Computed values

DFT-r2SCAN run on Mo13Ti2 in P-1 finished: Fermi-level DOS projected onto Ti 3d orbitals (per eV per Ti atom) = 0.54, Fermi-level DOS projected onto Mo 4d orbitals (per eV per Mo atom) = 0.40
DFT-r2SCAN run on SnTi5 in Cmmm finished: Fermi-level DOS projected onto Ti 3d orbitals (per eV per Ti atom) = 0.64, Fermi-level DOS projected onto Sn 5s orbitals (per eV per Sn atom) = 0.006, Fermi-level DOS projected onto Sn 5p orbitals (per eV per Sn atom) = 0.099
DFT-r2SCAN run on HfMnCo2 in Fm-3m finished: Fermi-level DOS projected onto Hf 5d orbitals (per eV per Hf atom) = 0.38, Fermi-level DOS projected onto Mn 3d orbitals (per eV per Mn atom) = 0.22, Fermi-level DOS projected onto Co 3d orbitals (per eV per Co atom) = 0.18
DFT-r2SCAN run on FeTaAs in Pnma finished: Fermi-level DOS projected onto Ta 5d orbitals (per eV per Ta atom) = 0.62, Fermi-level DOS projected onto Fe 3d orbitals (per eV per Fe atom) = 0.88, Fermi-level DOS projected onto As 4s orbitals (per eV per As atom) = 0.008, Fermi-level DOS projected onto As 4p orbitals (per eV per As atom) = 0.046
DFT-r2SCAN run on Rh2TiSc in P4/mmm finished: Fermi-level DOS projected onto Sc 3d orbitals (per eV per Sc atom) = 0.47, Fermi-level DOS projected onto Ti 3d orbitals (per eV per Ti atom) = 1.09, Fermi-level DOS projected onto Rh 4d orbitals (per eV per Rh atom) = 0.42
DFT-r2SCAN run on Ga4Cu3PtLa2 in P-4m2 finished: Fermi-level DOS projected onto La 5d orbitals (per eV per La atom) = 1.03, Fermi-level DOS projected onto La 4f orbitals (per eV per La atom) = 0.085, Fermi-level DOS projected onto Pt 5d orbitals (per eV per Pt atom) = 0.40, Fermi-level DOS projected onto Cu 3d orbitals (per eV per Cu atom) = 0.15, Fermi-level DOS projected onto Ga 4s orbitals (per eV per Ga atom) = 0.041, Fermi-level DOS projected onto Ga 4p orbitals (per eV per Ga atom) = 0.58
DFT-r2SCAN run on GaCu2Sc2 in P4/mbm finished: Fermi-level DOS projected onto Sc 3d orbitals (per eV per Sc atom) = 1.04, Fermi-level DOS projected onto Cu 3d orbitals (per eV per Cu atom) = 0.10, Fermi-level DOS projected onto Ga 4s orbitals (per eV per Ga atom) = 0.021, Fermi-level DOS projected onto Ga 4p orbitals (per eV per Ga atom) = 0.42
DFT-r2SCAN run on Ni4ZrSc2Ge2Si2 in Immm finished: Fermi-level DOS projected onto Sc 3d orbitals (per eV per Sc atom) = 0.57, Fermi-level DOS projected onto Zr 4d orbitals (per eV per Zr atom) = 1.15, Fermi-level DOS projected onto Ni 3d orbitals (per eV per Ni atom) = 0.79, Fermi-level DOS projected onto Ge 4s orbitals (per eV per Ge atom) = 0.014, Fermi-level DOS projected onto Ge 4p orbitals (per eV per Ge atom) = 0.41, Fermi-level DOS projected onto Si 3p orbitals (per eV per Si atom) = 0.26